Computed values

1. Cu2NiO3 (space group No. 59), (100) surface, 7.9 Å thick layer: DFT (r2SCAN) (remark: not the ground state) E_vac − E_VBM 4.80 eV
2. MgCd6S3Te4 (space group No. 160), neutral vacancy on the tellurium sublattice (V_{Te}) (site 3 of 4), supercell of 42 atoms: DFT (PBEsol) calculated energy of the lowest unoccupied state relative to the highest occupied state 0.039 eV
3. TaWMo3N5 (space group No. 156), substitutional niobium on the tungsten site (Nb_{W}), substitution level 1/4: DFT (r2SCAN) (remark: doubtful: the cell isn't fully relaxed) DOS within ~0.4 eV of EF 0.472 states/eV per atom
4. Zr2InAl (space group I4/mmm), (100) surface, 8.6 Å film: hybrid DFT (HSE06) workfunction 3.86 eV
5. Rb2LiVF6 (space group No. 225): DFT (LDA) (remark: doubtful: the average over energy may be far from the value at the Fermi level itself, and can even change the other way) DOS within ~0.4 eV of EF 0.417 states/eV per atom
6. GaAl5PAs5 (space group No. 146), neutral vacancy on the arsenic sublattice (V_{As}) (site 2 of 3), 24-atom supercell, referenced to the pure elements: PET-OMat-S (machine-learned potential) E_f 3.42 eV
7. B2 nickel monoaluminide (space group No. 221): DFT (r2SCAN) DOS within ~0.4 eV of EF 0.428 states/eV per atom
8. HfZr2S3Te3 (space group P1), Se substituting for S (next to 2 Hf and 1 Zr), 1 in 12: r2SCAN+D3(BJ) DOS within ~0.4 eV of EF 0.174 states/eV per atom